derived from AMSET without the carriers' screening of phonons (r2SCAN's bands fitted to HSE06's, with spin-orbit coupling), and from the phonons' Boltzmann equation (r2SCAN) predicts that chalcopyrite CdSnP₂ (I4̄2d) has a peak figure of merit with holes at 900 K for the lattice scaled from 300 K of 0.669.
derived from AMSET without the carriers' screening of phonons (r2SCAN's bands fitted to HSE06's, with spin-orbit coupling), and from the phonons' Boltzmann equation (r2SCAN) gives Ba₄TiO₆ (R3̄c) a peak figure of merit with holes at 900 K for the lattice scaled from 300 K of 0.094.
derived from AMSET without the carriers' screening of phonons (r2SCAN's bands fitted to HSE06's, with spin-orbit coupling), and from the phonons' Boltzmann equation (r2SCAN+rVV10) gives Cd3BeS4 (Pmn21) (temperature: 900, bands: hse06, carriers: holes, doping: 19) a peak figure of merit with holes at 900 K for the lattice scaled from 300 K of 0.376.
derived from AMSET without the carriers' screening of phonons (r2SCAN's bands fitted to HSE06's, with spin-orbit coupling), and from the phonons' Boltzmann equation (r2SCAN) predicts that Cu₂InAlSeS₃ (P1) has a peak figure of merit with holes at 900 K for the lattice scaled from 300 K of 0.8.
derived from AMSET without the carriers' screening of phonons (r2SCAN's bands fitted to HSE06's, with spin-orbit coupling), and from the phonons' Boltzmann equation (r2SCAN+rVV10) predicts that NbI₂Br₂ (Immm) has a peak figure of merit with holes at 900 K for the lattice scaled from 300 K of 1.35.
derived from AMSET without the carriers' screening of phonons (r2SCAN's bands fitted to HSE06's, with spin-orbit coupling), and from the phonons' Boltzmann equation (r2SCAN) predicts that Cu₂GaAlSe₄ (I4̄) has a peak figure of merit with holes at 900 K for the lattice scaled from 300 K of 0.779.
derived from AMSET without the carriers' screening of phonons (r2SCAN's bands fitted to HSE06's, with spin-orbit coupling), and from the phonons' Boltzmann equation (r2SCAN+rVV10) gives LiMg₂GaSe₄ (Pmn2₁) (temperature: 300) a peak figure of merit with holes at 900 K for the lattice scaled from 300 K of 0.154.
derived from AMSET without the carriers' screening of phonons (r2SCAN's bands fitted to HSE06's, with spin-orbit coupling), and from the phonons' Boltzmann equation (r2SCAN+rVV10) predicts that ZrGeO₃ (R3̄) has a peak figure of merit with holes at 900 K for the lattice scaled from 300 K of 0.089.
derived from AMSET without the carriers' screening of phonons (r2SCAN's bands fitted to HSE06's, with spin-orbit coupling), and from the phonons' Boltzmann equation (r2SCAN+rVV10) predicts that TaI₂Br₂ (Immm) has a peak figure of merit with holes at 900 K for the lattice scaled from 300 K of 0.344.
derived from AMSET without the carriers' screening of phonons (r2SCAN's bands fitted to HSE06's, with spin-orbit coupling), and from the phonons' Boltzmann equation (r2SCAN+rVV10) predicts that ZrGe₂O₆ (P4₂/mnm) (temperature: 900, bands: hse06, carriers: holes, doping: 19) has a peak figure of merit with holes at 900 K for the lattice scaled from 300 K of 0.050.
derived from AMSET without the carriers' screening of phonons (r2SCAN's bands fitted to HSE06's, with spin-orbit coupling), and from the phonons' Boltzmann equation (r2SCAN) gives Ba2InTaO6 (Fm-3m) a peak figure of merit with holes at 900 K for the lattice scaled from 300 K of 0.283.
derived from AMSET without the carriers' screening of phonons (r2SCAN's bands fitted to HSE06's, with spin-orbit coupling), and from the phonons' Boltzmann equation (r2SCAN) gives BeZnSn₂As₄ (I4̄) a peak figure of merit with holes at 900 K for the lattice scaled from 300 K of 0.6.
derived from AMSET without the carriers' screening of phonons (r2SCAN's bands fitted to HSE06's, with spin-orbit coupling), and from the phonons' Boltzmann equation (r2SCAN) predicts that BeGeN₂ (Pna2₁) has a peak figure of merit with holes at 900 K for the lattice scaled from 300 K of 0.054.
derived from AMSET without the carriers' screening of phonons (r2SCAN's bands fitted to HSE06's, with spin-orbit coupling), and from the phonons' Boltzmann equation (r2SCAN) gives CdBe2Se3 (Cc) a peak figure of merit with holes at 900 K for the lattice scaled from 300 K of 0.286.
derived from AMSET without the carriers' screening of phonons (r2SCAN's bands fitted to HSE06's, with spin-orbit coupling), and from the phonons' Boltzmann equation (r2SCAN+rVV10) gives rhombohedral Al₄C₃ a peak figure of merit with holes at 900 K for the lattice scaled from 300 K of 0.12.
derived from AMSET without the carriers' screening of phonons (r2SCAN's bands fitted to HSE06's, with spin-orbit coupling), and from the phonons' Boltzmann equation (r2SCAN+rVV10) gives HfSnO3 (R-3) a peak figure of merit with holes at 900 K for the lattice scaled from 300 K of 0.050.
derived from AMSET without the carriers' screening of phonons (r2SCAN's bands fitted to HSE06's, with spin-orbit coupling), and from the phonons' Boltzmann equation (r2SCAN+rVV10) predicts that BaSn₃S₄ (P2₁/c) (temperature: 900, bands: hse06, carriers: holes, doping: 19) has a peak figure of merit with holes at 900 K for the lattice scaled from 300 K of 0.761.
derived from AMSET without the carriers' screening of phonons (r2SCAN's bands fitted to HSE06's, with spin-orbit coupling), and from the phonons' Boltzmann equation (r2SCAN) predicts that Ba₂(CN₂)F₂ (Cmce) (temperature: 300) has a peak figure of merit with holes at 900 K for the lattice scaled from 300 K of 0.0924.
derived from AMSET without the carriers' screening of phonons (r2SCAN's bands fitted to HSE06's, with spin-orbit coupling), and from the phonons' Boltzmann equation (r2SCAN+rVV10) predicts that Si₂BP (I4̄2d) has a peak figure of merit with holes at 900 K for the lattice scaled from 300 K of 0.144.
derived from AMSET without the carriers' screening of phonons (r2SCAN's bands fitted to HSE06's, with spin-orbit coupling), and from the phonons' Boltzmann equation (r2SCAN+rVV10) gives Ba₂SbBr (R3̄m) a peak figure of merit with holes at 900 K for the lattice scaled from 300 K of 0.278.
derived from AMSET without the carriers' screening of phonons (r2SCAN's bands fitted to HSE06's, with spin-orbit coupling), and from the phonons' Boltzmann equation (r2SCAN) predicts that BeSnP2 (I-42d) has a peak figure of merit with holes at 900 K for the lattice scaled from 300 K of 0.381.
derived from AMSET without the carriers' screening of phonons (r2SCAN's bands fitted to HSE06's, with spin-orbit coupling), and from the phonons' Boltzmann equation (r2SCAN+rVV10) predicts that Zn3In2Te6 (R3) has a peak figure of merit with holes at 900 K for the lattice scaled from 300 K of 0.823.
derived from AMSET without the carriers' screening of phonons (r2SCAN's bands fitted to HSE06's, with spin-orbit coupling), and from the phonons' Boltzmann equation (r2SCAN) predicts that Ga₃AlN₄ (Pm) has a peak figure of merit with holes at 900 K for the lattice scaled from 300 K of 0.028.
derived from AMSET without the carriers' screening of phonons (r2SCAN's bands fitted to HSE06's, with spin-orbit coupling), and from the phonons' Boltzmann equation (r2SCAN) gives Sr₃P₄ (Fdd2) (temperature: 900, bands: hse06, carriers: holes, doping: 19) a peak figure of merit with holes at 900 K for the lattice scaled from 300 K of 0.564.
derived from AMSET without the carriers' screening of phonons (r2SCAN's bands fitted to HSE06's, with spin-orbit coupling), and from the phonons' Boltzmann equation (r2SCAN) gives HgBe₂Se₃ (Cc) a peak figure of merit with holes at 900 K for the lattice scaled from 300 K of 0.567.
derived from AMSET without the carriers' screening of phonons (r2SCAN's bands fitted to HSE06's, with spin-orbit coupling), and from the phonons' Boltzmann equation (r2SCAN+rVV10) gives ilmenite-type TiSnO3 (R-3) a peak figure of merit with holes at 900 K for the lattice scaled from 300 K of 0.076.
derived from AMSET without the carriers' screening of phonons (r2SCAN's bands fitted to HSE06's, with spin-orbit coupling), and from the phonons' Boltzmann equation (r2SCAN) predicts that CuZn₂GaTe₄ (I4̄2m) has a peak figure of merit with holes at 900 K for the lattice scaled from 300 K of 0.5.
derived from AMSET without the carriers' screening of phonons (r2SCAN's bands fitted to HSE06's, with spin-orbit coupling), and from the phonons' Boltzmann equation (r2SCAN+U) predicts that tetragonal PbTiO3 (P4mm) has a peak figure of merit with holes at 900 K for the lattice scaled from 300 K of 0.249.
derived from AMSET without the carriers' screening of phonons (r2SCAN's bands fitted to HSE06's, with spin-orbit coupling), and from the phonons' Boltzmann equation (r2SCAN+rVV10) gives BaMg₂Sb₂ (P3̄m1) a peak figure of merit with holes at 900 K for the lattice scaled from 300 K of 0.394.
derived from AMSET without the carriers' screening of phonons (r2SCAN's bands fitted to HSE06's, with spin-orbit coupling), and from the phonons' Boltzmann equation (r2SCAN) predicts that MgZrN₂ (I4₁/amd) has a peak figure of merit with holes at 900 K for the lattice scaled from 300 K of 0.276.
derived from AMSET without the carriers' screening of phonons (r2SCAN's bands fitted to HSE06's, with spin-orbit coupling), and from the phonons' Boltzmann equation (r2SCAN+rVV10) predicts that Hg₂Cd₂ZnTe₅ (I4̄m2) has a peak figure of merit with holes at 900 K for the lattice scaled from 300 K of 1.74.
derived from AMSET without the carriers' screening of phonons (r2SCAN's bands fitted to HSE06's, with spin-orbit coupling), and from the phonons' Boltzmann equation (r2SCAN+rVV10) gives AgZn₂AlTe₄ (I4̄2m) a peak figure of merit with holes at 900 K for the lattice scaled from 300 K of 0.878.